DFT-r2SCAN run on KMg2(BF4)F4(001) surface (space group C2/m) finished: E_surf = 0.11 J/m^2
DFT-r2SCAN run on SrScHf2N4 (space group C2/m), (101) surface finished: E_surf = 1.05 J/m^2
DFT-r2SCAN run on TaAl2B4(0001) surface (space group R-3m) finished: E_surf = 1.12 J/m^2
DFT-r2SCAN run on Al2S3 (space group Cc), (201) surface finished: E_surf = 0.51 J/m^2
r2SCAN+rVV10 run on Rb2ZnO2(121) surface (space group Ibam) finished: E_surf = 0.52 J/m^2
DFT-r2SCAN run on Ca4Cd3ZnHf8O24(10-2) surface (space group Pm) finished: E_surf = 1.39 J/m^2
r2SCAN+rVV10 run on Y3Ge5Br(001) surface (space group I-4m2) finished: E_surf = 0.23 J/m^2
r2SCAN+U+rVV10 run on Cu(NO3)2(011) surface (space group Pmn2_1) (remark: may be polar) finished: E_surf = 0.37 J/m^2
DFT-PBEsol run on W2Co3Ge(11-20) surface (space group P6_3/mmc), spin polarization neglected finished: E_surf = 2.75 J/m^2
DFT-r2SCAN run on RuIr3O8 (space group Immm), (013) surface finished: E_surf = 2.04 J/m^2
r2SCAN+rVV10 run on Tl5Te3(110) surface (space group I4/mcm) finished: E_surf = 0.37 J/m^2
DFT-r2SCAN run on CrVN2(10-13) surface (space group P6_3/mmc) finished: E_surf = 2.64 J/m^2